DFT results

With DFT (PBEsol), we obtain for Ge4Si [I4/mmm] a density of electronic states g(E) within roughly 0.2 eV on either side of the Fermi level of 0.387 states/eV per atom, a direction-averaged Drude plasma frequency of 8.888 eV, a bare in-plane plasma frequency ωp,ab of 8.339 eV, a free-carrier plasma energy in the c direction of 9.894 eV, a ⟨ρλ⟩ (orientational average) of 7.676 10⁻¹⁶ Ω m² and an ab-plane ρ × λ of 8.418 10⁻¹⁶ Ω m².
Calculations on the Ca-Y-Cu-Ag compound CaYCuAg [F-43m] with DFT-LDA yield a density of electronic states g(E) within roughly 0.2 eV on either side of the Fermi level of 0.693 states/eV per atom and a mean magnitude of the group velocity on the Fermi surface of 5.294 10⁵ m/s.
With TPSS, we obtain for the calcium copper oxide Ca2CuO3 [Immm] (+1.5% uniaxial strain along [001], other dimensions held) a density of electronic states g(E) within roughly 0.2 eV on either side of the Fermi level of 0.123 states/eV per atom.
With HISS, we obtain for the Co-Al compound CoAl2 [Fm-3m] a density of electronic states g(E) within roughly 0.2 eV on either side of the Fermi level of 0.458 states/eV per atom, a mean magnitude of the group velocity on the Fermi surface of 8.111 10⁵ m/s, a polycrystalline shear modulus in the Voigt-Reuss-Hill approximation of 52.93 GPa, an E_VRH of 140.3 GPa, a stiffness matrix element C11 of 217.2 GPa and a stiffness matrix element C12 of 92.85 GPa.
With BEEF-vdW, we obtain for the tin germanide Sn3Ge2 [Imm2] a density of electronic states g(E) within roughly 0.2 eV on either side of the Fermi level of 0.131 states/eV per atom.
With DFT (PBEsol), we obtain for HfAlSe [P4/nmm] (on the lattice of HfGaSe) a density of electronic states g(E) within roughly 0.2 eV on either side of the Fermi level of 0.429 states/eV per atom, a direction-averaged Drude plasma frequency of 4.358 eV, a bare in-plane plasma frequency ωp,ab of 5.129 eV, a free-carrier plasma energy in the c direction of 2.088 eV, a ⟨ρλ⟩ (orientational average) of 16.19 10⁻¹⁶ Ω m² and an ab-plane ρ × λ of 12.91 10⁻¹⁶ Ω m².
With r2SCAN meta-GGA, we obtain for the Y-Pt-Pd compound Y4Pt3Pd [P4/mmm] a density of electronic states g(E) within roughly 0.2 eV on either side of the Fermi level of 0.532 states/eV per atom.
With DFT-LDA, we obtain for the Pt-Ag-Cu compound Pt2AgCu5 [P4/mmm] a density of electronic states g(E) within roughly 0.2 eV on either side of the Fermi level of 0.405 states/eV per atom.
Calculations on the Li-Rh-Mg compound LiRh2Mg [Fm-3m] with HSE06 hybrid DFT yield a density of electronic states g(E) within roughly 0.2 eV on either side of the Fermi level of 0.406 states/eV per atom, a mean magnitude of the group velocity on the Fermi surface of 7.521 10⁵ m/s, a polycrystalline shear modulus in the Voigt-Reuss-Hill approximation of 49.39 GPa, an E_VRH of 129.6 GPa, a stiffness matrix element C11 of 164.1 GPa and a stiffness matrix element C12 of 89.80 GPa.
With mBEEF, we obtain for HfV2SSe5 [P3m1] a density of electronic states g(E) within roughly 0.2 eV on either side of the Fermi level of 0.372 states/eV per atom, a spin polarisation near the Fermi level of 81.07 % and a largest local magnetic moment (spin contribution) of 1.569 μ_B.
Calculations on the Mo-Ag-Ni compound MoAgNi2 [I-4m2] (on the lattice of MoRuNi2) with DFT-LDA yield a density of electronic states g(E) within roughly 0.2 eV on either side of the Fermi level of 1.089 states/eV per atom, a mean magnitude of the group velocity on the Fermi surface of 2.257 10⁵ m/s and a largest local magnetic moment (spin contribution) of 0.000 μ_B.
Calculations on the Sr-Pt-Cu-Zn compound SrPtCuZn [R3m] with r2SCAN meta-GGA yield a density of electronic states g(E) within roughly 0.2 eV on either side of the Fermi level of 0.355 states/eV per atom and a mean magnitude of the group velocity on the Fermi surface of 6.601 10⁵ m/s.
Calculations on the Mo-Ni-Cu-Al compound MoNiCuAl [F-43m] with AM05+SOC yield a density of electronic states g(E) within roughly 0.2 eV on either side of the Fermi level of 1.258 states/eV per atom, a largest local magnetic moment (spin contribution) of 0.392 μ_B and a largest orbital moment magnitude on any atom of 0.013 μ_B.
Calculations on inverse perovskite Sc3InN (-2% uniaxial strain along [111]) with DFT (PBEsol) yield a density of electronic states g(E) within roughly 0.2 eV on either side of the Fermi level of 0.453 states/eV per atom, a strain energy per atom of 4.643 meV atom⁻¹ and a σ (uniaxial, tension positive) of -4.393 GPa.
Calculations on Re3Se4Te2 [P-3m1] with r²SCAN-L yield a density of electronic states g(E) within roughly 0.2 eV on either side of the Fermi level of 0.792 states/eV per atom.
Calculations on the Mo-Au-Al compound MoAuAl [I4mm] (on the lattice of NbAuAl) with HSE12s yield a density of electronic states g(E) within roughly 0.2 eV on either side of the Fermi level of 0.464 states/eV per atom and a mean magnitude of the group velocity on the Fermi surface of 3.966 10⁵ m/s.
With HISS+SOC, we obtain for the Nb-Ru-Ir compound NbRuIr [P63/mmc] a density of electronic states g(E) within roughly 0.2 eV on either side of the Fermi level of 0.347 states/eV per atom.
With DFT (PBEsol), we obtain for the Ta-W-Ti compound Ta3W2Ti [Cmm2] a density of electronic states g(E) within roughly 0.2 eV on either side of the Fermi level of 1.145 states/eV per atom, a polycrystalline shear modulus in the Voigt-Reuss-Hill approximation of 61.80 GPa, an E_VRH of 169.1 GPa, a direction-averaged Drude plasma frequency of 5.948 eV, a ⟨ρλ⟩ (orientational average) of 6.945 10⁻¹⁶ Ω m² and a Poisson's ratio (Voigt–Reuss–Hill average) of 0.368.
Calculations on the Hf-Zr-Cu compound HfZrCu [P4/nmm] with DFT (PBEsol) yield a density of electronic states g(E) within roughly 0.2 eV on either side of the Fermi level of 0.599 states/eV per atom, a polycrystalline shear modulus in the Voigt-Reuss-Hill approximation of 53.49 GPa, an E_VRH of 140.4 GPa, a stiffness matrix element C11 of 200.2 GPa, a stiffness matrix element C12 of 72.49 GPa and a stiffness matrix element C13 of 102.3 GPa.
Calculations on Cd2HfZn3 [P4/mmm] (on the lattice of Mg2HfZn3) with WC yield a density of electronic states g(E) within roughly 0.2 eV on either side of the Fermi level of 0.311 states/eV per atom.
With TM, we obtain for TiCr3 [Immm] a density of electronic states g(E) within roughly 0.2 eV on either side of the Fermi level of 0.856 states/eV per atom and a mean magnitude of the group velocity on the Fermi surface of 3.366 10⁵ m/s.
With MS2, we obtain for the Ti-Al compound Ti2Al [P63/mmc] (on the lattice of Ti2Sn) a density of electronic states g(E) within roughly 0.2 eV on either side of the Fermi level of 1.233 states/eV per atom.
With DFT (PBEsol), we obtain for the Mg-Al-In compound MgAlIn2 [I-4m2] (-1.5% biaxial strain in the (001) plane) a density of electronic states g(E) within roughly 0.2 eV on either side of the Fermi level of 0.408 states/eV per atom, a mean magnitude of the group velocity on the Fermi surface of 12.77 10⁵ m/s and a half-trace of the in-plane stress tensor (compression negative) of -1.104 GPa.
Calculations on SrAgBi [I41md] with SCAN+rVV10 yield a density of electronic states g(E) within roughly 0.2 eV on either side of the Fermi level of 0.270 states/eV per atom.